PBEsol+DMFT gives Cd2Fe3Si [R-3m] (+2.4% biaxial strain in the (0001) plane) a maximum dynamically screened moment of a d shell in the paramagnetic state of 1.987 μ_B, a highest instantaneous on-site magnetic moment of the d electrons of 2.380 μ_B and a quasiparticle mass enhancement 1/Z of 5.334. HSE06+D3(BJ) predicts that Sn1 Te8 Ti2 Zr1 [C2/m] has a formation energy from the elements of -0.7 eV per atom. HSE06 predicts that ordered Ba0.5Sr0.5AgTeF [P4mm] has a calculated band gap of 2.3 eV. PBEsol gives C3 Nb2 Ta1 [P4/nmm] a frequency of the lowest Γ-point optical mode (negative values denote imaginary frequencies) of 95.58 cm-1, a phonon-limited in-plane resistivity ρ_ab at 300 K of 15.16 μΩ-cm, a 300 K lattice-scattering resistivity along c of 31.67 μΩ-cm, a total EPC strength λ of 0.650 and a mean free path l_e of conduction electrons at 300 K of 5.158 nm. PBEsol+DMFT gives Ga1 Ge1 Mn1 [P4/nmm] (+1.5% shear strain between [110] and [001]) a maximum dynamically screened moment of a d shell in the paramagnetic state of 2.422 μ_B and a highest instantaneous on-site magnetic moment of the d electrons of 2.905 μ_B. r2SCAN predicts that Nb2GaAl3 [R-3m] (at 9 GPa) has a frequency of the lowest Γ-point optical mode (negative values denote imaginary frequencies) of 116.9 cm-1. rVV10 predicts that Ga2 S5 [C2/m] has a volume per atom of 22 Å³/atom. LDA gives Bi1 In1 O4 [Cmmm] (-0.75% biaxial strain in the (001) plane) a strain energy E_s of 1.240 meV/atom and a mean in-plane stress (negative in compression) of -1.753 GPa. HSE06 predicts that ScSn3C3N [Pm] (on the lattice of GaSn3C3N) has a calculated band gap of 2.4 eV. r²SCAN+D3(BJ) predicts that GaAlTe3 [Cmc21] has a density ρ of 5.443 g cm⁻³, an average distance from each atom to its closest neighbor of 2.631 Å, an a of 4.103 Å, a unit-cell edge length b of 21.21 Å, a unit-cell edge length c of 6.724 Å and a mean separation ⟨d⟩ between tellurium and its 3 closest neighbors of 2.722 Å. As measured, In1 Li1 Te2 (tetragonal, I-42d) has a density of 4.87 g/cm³. r2SCAN gives In1 Li1 Te2 [P-3m1] a density ρ of 5.717 g cm⁻³, an average distance from each atom to its closest neighbor of 3.004 Å, an a of 4.249 Å, a unit-cell edge length c of 7.003 Å and a mean In-site bond distance (CN = 6) of 2.994 Å. QSGW gives C1 Cl1 N1 [Pmmn] (at 6 GPa) a calculated band gap of 8.7 eV. PET-OMAD-S+D3(BJ) (machine-learned potential) predicts that Ag1 Ba2 Li1 P2 [P-6m2] has a volume per atom of 24 Å³/atom. HSE06 gives delta-Pd2Al3 [P-3m1] a volume per atom of 16 Å³/atom. PBEsol predicts that SnPbGe2Si8 [P1] (remark: without LO-TO splitting) has a highest Γ-point phonon frequency of 496 cm-1. vdW-DF2 gives Ba2 H2 I2 O1 S1 [Cm] (remark: without LO-TO splitting) a highest Γ-point phonon frequency of 3440 cm-1. WC gives Hf1 Ni4 Si4 Ta1 [Cmmm] an electronic DOS in a window of about ±0.4 eV centered on the Fermi energy of 0.553 states/eV per atom and a mixing enthalpy with respect to I4/mmm HfNi2Si2 and I4/mmm TaNi2Si2 of 4.870 meV/atom. r2SCAN predicts that Al2 Ba1 S4 [I422] has a volume per atom of 26 Å³/atom. PET-MAD-S 1.6 (machine-learned potential) predicts that BaCaLi2Zn2 [P-3m1] has a frequency of the lowest Γ-point optical mode (negative values denote imaginary frequencies) of 52.42 cm-1. PET-MAD-S 1.6+D3(BJ) (machine-learned potential) predicts that Cu1 H2 K1 [C2/m] (+2% uniaxial strain along [001]) has a strain energy E_s of 0.840 meV/atom and a uniaxial tensile stress (negative in compression) of 0.881 GPa. PBEsol gives Br2 O2 Pb4 S1 [C2/m] a hole conductivity effective mass (directional harmonic mean) of 1.249 m_0, a Hill shear modulus of 14.93 GPa, a polycrystalline Young's modulus (Hill) of 38.59 GPa, a Hill-averaged Poisson ratio of 0.292 and an isotropic aggregate V_P of 2.556 km s⁻¹. HSE06 gives Ir1 N2 [P21/c] a volume per atom of 9 Å³/atom. PBEsol+D3(BJ) gives Bi1 I6 K2 Li1 [R3] an electron effective mass of 0.74 m_0. LDA gives Ge2 O6 Zr1 [P-31m] a Hill shear modulus of 125.5 GPa, a polycrystalline Young's modulus (Hill) of 321.6 GPa, a C11 of 431.3 GPa, a C12 of 181.9 GPa and a C13 of 169.5 GPa.